{"formula": "dried amorphous SiO₂ surface exposing strained Si sites (free OH density 1.4 nm⁻²)", "case": "reaction SiH4 → SiH3* + H*, 1.45 nm² supercell", "xc": "optB88-vdW//r2SCAN+rVV10", "remark": "r2SCAN+rVV10 missed its lab check on barriers; one patch of a glass that a learned potential made; the slab has a lower form", "activation energy Ea referenced to the adsorbed state [eV]": 0.44, "ETS relative to the separated reactants [eV]": 0.02}
{"formula": "clean strained Ge(001)-(2×1), ε∥ = −3.0%", "case": "reaction Si2H6(g) → Si2H5* + H* (dissociative adsorption) at the two atoms of one dimer (bare Ge and bare Ge), 2.41 nm² surface cell", "xc": "RPBE//r2SCAN+rVV10", "remark": "r2SCAN+rVV10 missed its lab check on barriers", "Ea (relative to the adsorbed state) [eV]": 0.37, "ETS relative to separated reactants [eV]": 0.84, "reverse activation energy [eV]": 1.49, "overall barrier height, largest energy difference between any state and a later, higher one [eV]": 0.84}
{"formula": "hydrogen-covered Si₀.₅Ge₀.₅ (001) surface with 2×1 periodicity, apart from the reaction site", "case": "reaction Cl* + H* → HCl(g) (recombinative desorption) at the two atoms of one dimer (Si-Cl and Si-H), 2.46 nm² surface cell", "xc": "ωB97M-V//r2SCAN+rVV10", "remark": "r2SCAN+rVV10 missed its lab check on barriers; no saddle was found; one random arrangement of the alloy", "activation barrier [eV]": 3.15}
{"formula": "H/Si(111) at a coverage of one H on every top-layer Si atom", "case": "etch step (*Si)3Si• + CHF3(g) → (*Si)3SiF + CHF2(g) (the dangling bond taking F from CHF3), 1.15 nm² surface cell", "xc": "HSE06-D3(BJ)//r2SCAN+rVV10", "remark": "this method missed its lab check on barriers; semilocal DFT tends to lower or remove radicals' barriers", "forward barrier from the adsorbed state [eV]": 1.43, "TS energy relative to isolated reactants [eV]": 1.29, "reverse barrier from the adsorbed products [eV]": 1.64, "effective activation energy Ea,eff (largest rise from any state to any subsequent state, desorption included) [eV]": 1.43}
{"formula": "AlN(0001) fully covered by NH₂ and NH₃ in a 3:1 ratio, one per top Al site", "case": "reaction N-H* + Ru(EtCp)(dmpd) → N-Ru(EtCp)* + Hdmpd (Ru(EtCp)(dmpd) = (2,4-dimethylpentadienyl)(ethylcyclopentadienyl)ruthenium), 1.00 nm² supercell", "xc": "optB88-vdW//r2SCAN+rVV10", "remark": "r2SCAN+rVV10 missed its lab check on barriers; a higher saddle may lie on the way; crowded by its periodic images; the polar slab has an unscreened field", "activation energy Ea referenced to the adsorbed state [eV]": 2.55, "ETS relative to the separated reactants [eV]": 1.57}
{"formula": "a-HfO₂ (F coverage: 6.7 nm⁻²)", "case": "reaction MoF6 → MoF5* + F* (with one of the surface's O pulled off it and onto the Mo in the product's settled form), 1.19 nm² supercell", "xc": "HSE06-D3(BJ)//r2SCAN+rVV10", "remark": "r2SCAN+rVV10 missed its lab check on barriers; includes a rearrangement of the surface; one patch of a glass that a learned potential made; the slab has a lower form", "activation energy Ea referenced to the adsorbed state [eV]": 0.07}
{"formula": "hydroxylated bixbyite In₂O₃(111) with 3.4×10¹⁴ cm⁻² bridging OH groups", "case": "reaction O-GaMe2* + H2O → O-GaMe(OH)* + CH4 (co-reactant's ligand exchange; following O-H* + GaMe3 → O-GaMe2* + CH4; the grafted Ga is bonded to one O and one OH of the surface), 1.78 nm² surface cell", "xc": "rev-vdW-DF2//r2SCAN+rVV10", "remark": "r2SCAN+rVV10 missed its lab check on barriers; the barrier may be largely the molecule's release from another site", "Ea (relative to the adsorbed state) [eV]": 1.21, "ETS relative to separated reactants [eV]": 0.27, "reverse barrier from an intermediate [eV]": 0.92, "Ea,overall incl. desorption (largest energy increase from any state to a later one) [eV]": 1.28}
{"formula": "unpassivated (111)-oriented CoSi₂ with a terminal Si-Co-Si trilayer", "case": "reaction Hf(NMe2)4 → C8H23HfN4* + H* (by C-H scission; Hf(NMe2)4 = tetrakis(dimethylamido)hafnium), 1.10 nm² supercell", "xc": "rev-vdW-DF2//r2SCAN+rVV10", "remark": "r2SCAN+rVV10 missed its lab check on barriers", "activation energy Ea referenced to the adsorbed state [eV]": 1.23, "ETS relative to the separated reactants [eV]": -1.92}
{"formula": "otherwise clean Si(001)-2×1, with one C atom in the nearest like top site that isn't bonded to the site", "case": "reaction BH2* → BH* + H* (decomposition of an adsorbed fragment; the group's H moves to a surface Si atom that is three or more bonds from its site, and its B atom bonds to a surface Si atom that is bonded to its site) at the two atoms of one dimer (Si-BH2 and Si-H), 2.36 nm² cell", "xc": "r2SCAN+rVV10", "remark": "this method missed its lab check on barriers; the reference surface relaxed to a lower form; the surface rearranged as it relaxed", "activation barrier [eV]": 1.16, "reverse activation energy [eV]": 0.76}
{"formula": "bare TiN(100) surface", "case": "reaction RuCp2 → C10H9Ru* + H* (by C-H scission, with the H going to the surface's N; RuCp2 = bis(cyclopentadienyl)ruthenium) at a full inhibitor layer of aniline (bound by aniline → C6H6N* + ½ H2; 4.5 per nm²), 1.78 nm² supercell", "xc": "r2SCAN+rVV10", "remark": "not checked against measurements; from a constrained structure, not a true saddle; its electronic state is in doubt", "activation energy Ea referenced to the adsorbed state [eV]": 4.83}
{"formula": "bare anatase TiO2(101)", "case": "etch step CHF3(g) → CHF2 (on 1 O and 1 Ti) + F (on 1 Ti) (CHF3 breaking its C-F bond), 1.16 nm² cell", "xc": "rev-vdW-DF2//r2SCAN+rVV10", "remark": "not checked against measurements", "activation energy Ea, referenced to the adsorbed state [eV]": 1.56, "transition state energy with respect to the separated reactants [eV]": 1.19, "reverse activation energy [eV]": 2.30, "maximum energy climb along the reaction path, from any state to a later one [eV]": 1.56}
{"formula": "β-phase Si₃N₄ (0001) surface functionalized with NH₂ at 6.0 groups/nm² and NH at 6.0 groups/nm²", "case": "etch step (*N)ZrF3 + HF(g) → *NH + ZrF4(g) (HF breaking the last Zr-N back bond; once the site has reacted with 2 HF; Zr in place of the reacting Si atom; the site also has a dative bond to *NH2), 1.50 nm² surface cell", "xc": "r2SCAN+rVV10", "remark": "this method missed its lab check on barriers; a lower adsorbed state, with the proton already passed, may exist", "forward barrier from the adsorbed state [eV]": 0.95}
{"formula": "Cu₂O(100) with 5.6 bridging OH/nm² (model of native copper oxide)", "case": "reaction pyridine → C5H4N* + H* (by C-H scission), 1.43 nm² supercell", "xc": "r2SCAN+rVV10", "remark": "this method missed its lab check on barriers", "activation energy Ea referenced to the adsorbed state [eV]": 1.62, "ETS relative to the separated reactants [eV]": 0.85}
{"formula": "OH-terminated α-Al₂O₃(0001) with a bridging-OH coverage of 15.3 per nm²", "case": "reaction O-H* + SiH(NMe2)3 → O-SiH(NMe2)2* + HNMe2 (first ligand exchange), 1.37 nm² surface cell", "xc": "HSE06-D3(BJ)//r2SCAN+rVV10", "remark": "r2SCAN+rVV10 missed its lab check on barriers; a more strongly bound state lies off this path", "Ea (relative to the adsorbed state) [eV]": 1.48, "Ea,overall incl. desorption (largest energy increase from any state to a later one) [eV]": 1.48}
{"formula": "clean GaN(0001)-(2×2) surface with Ga adatoms", "case": "reaction C3H8(g) → CH(CH3)2* + H* (dissociative adsorption; CH(CH3)2 goes to the Ga rest atom and H to the Ga adatom) at an adatom and the nearest rest atom (bare Ga and bare Ga), 1.05 nm² surface cell", "xc": "r2SCAN+rVV10", "remark": "this method missed its lab check on barriers", "Ea (relative to the adsorbed state) [eV]": 1.45, "ETS relative to separated reactants [eV]": 1.10, "reverse activation energy [eV]": 1.49, "overall barrier height, largest energy difference between any state and a later, higher one [eV]": 1.45}
{"formula": "bare Mo(110)", "case": "reaction Hhfac → C5HF6O2* + H* (by C-H scission; Hhfac = hexafluoroacetylacetone (enol)), 1.12 nm² cell", "xc": "rev-vdW-DF2//r2SCAN+rVV10", "remark": "r2SCAN+rVV10 missed its lab check on barriers", "activation energy Ea referenced to the adsorbed state [eV]": 0.63, "ETS relative to the separated reactants [eV]": -2.51}